MoCl<sub>5</sub> adsorbed on Mo(110) already carrying 6.2 O adatoms per square nanometre, 1.12 nm² cell by rev-vdW-DF2 (remark: the layer rearranges into a higher form than its reference, and a lower one may exist; it may split as it lands) -> minimum Mo(ads)-Mo(surf) bond distance 2.73 Å, closest Cl(ads)–Mo(surf) contact 2.44 Å, maximum Mo–Cl bond distance in the adsorbate 2.56 Å